DFT results

With DFT-HSE06, we obtain for Au in an interstitial position (Au_i) in zinc-blende cadmium sulfide a r_min(Au–S), charge state q = +1 of 2.29 Å.